Simulation summary

Compound; Case; Theory; Spontaneous polarization (half the charge switched along c) [μC/cm²]
wurtzite AlN with Zn on 4.17% of the cation sites and O on 4.17% of the anion sites; stress-free, one quasi-random Al46Zn2N46O2 cell, uniform polarization reversal through the layered hexagonal structure; LDA; 134.3
Y-doped wurtzite AlN with Y on 8.33% of cation sites; (0001) film at -1% biaxial strain, one quasi-random Al44Y4N48 cell, uniform polarization reversal through the layered hexagonal structure; LDA; 133.1
vacancy-compensated Mg-doped wurtzite AlN (Mg on 6.25% of cation sites, vacancies on 2.08% of N sites); stress-free, one quasi-random Al45Mg3N47 cell, uniform polarization reversal through the layered hexagonal structure; r²SCAN; 127.3